| crystal | space group | case | theory | remark | result |
|---|---|---|---|---|---|
| Ce3LuTe2SeS | No. 6 | - | MACE-MPA-0 (machine-learned potential) | - | shear modulus (Hill average) 32.90 GPa; Young's modulus (Hill average) 83.28 GPa; Poisson's ratio (Hill average) 0.266; longitudinal speed of sound in a polycrystal 3.751 km/s; transverse speed of sound in a polycrystal 2.119 km/s; elastic Debye temperature 233.2 K |
| Cd3ZnS2Te2 | No. 160 | -0.5% biaxial strain in the (0001) plane | HISS+SOC | - | calculated band gap 0.9 eV |
| Ti2TlN | R3m | - | RPA@PBEsol | doubtful: it includes the strain energy of another functional's geometry | energy of formation -1.0 eV per atom |
| Pb2SnZnS4 | No. 6 | - | HSE06 | - | volume 29 Å³ per atom |
| Te3As4 | No. 166 | +2.4% biaxial strain in the (0001) plane | r2SCAN+D3(BJ) | - | lattice constant a 4.082 Å; lattice constant c 37.80 Å; density 6.234 g/cm³; mean distance to the nearest neighbour 2.801 Å; shortest distance from As to its first shell of neighbours 2.640 Å; longest distance from As to its first shell of neighbours 2.989 Å |
| MgZrPdCd | No. 216 | - | PBEsol | - | density of states within about 0.2 eV of the Fermi level 0.512 states/eV per atom; mean Fermi velocity 4.156 10⁵ m/s; shear modulus (Hill average) 35.57 GPa; Young's modulus (Hill average) 96.22 GPa; elastic constant C11 132.7 GPa; elastic constant C12 96.82 GPa |
| RuCoPt2Al6 | No. 156 | - | SevenNet-0 (machine-learned potential) | - | lowest optical phonon at the zone centre (negative if imaginary) 48.33 cm⁻¹ |
| Pd7In | I4/mmm | -4.5% uniaxial strain along [001] | r2SCAN | - | lattice constant a 4.037 Å; lattice constant c 15.16 Å; density 11.56 g/cm³; mean distance to the nearest neighbour 2.756 Å; shortest distance from In to its first shell of neighbours 2.781 Å; longest distance from In to its first shell of neighbours 2.854 Å |
| FeNi7B4 | No. 35 | +4.5% shear strain between [001] and [010] | LDA (VWN) | - | net moment 0.1 μB per atom |
| NaZrPO5 | No. 15 | - | PBEsol | - | onset of strong absorption (10 per μm) 4.667 eV; reflectance at 589 nm 9.969 %; refractive index at 589 nm 1.923; extinction coefficient at 589 nm 0.000; refractive index at 193 nm 1.662; extinction coefficient at 193 nm 0.657 |
| C8H6I4 | No. 2 | at 3 GPa | LDA | - | mean electron mass 2.28 electron masses |
| Al3Si5N9O | No. 57 | - | r2SCAN | without LO-TO splitting | top optical phonon 1279 cm⁻¹ |
| B2Al4N3As3 | No. 156 | - | TM | - | density of states within about 0.4 eV of the Fermi level 0.192 states/eV per atom |
| magnesium sulfide (MgS) | No. 156 | - | LDA | - | calculated band gap 3.3 eV |
| Zr2WTi2C5 | No. 160 | R3m order with 25% unlike pairs | HSE06 | - | calculated band gap 0.0 eV |
| K2NaLaF6 | No. 87 | - | PBEsol | - | volume 18 Å³ per atom |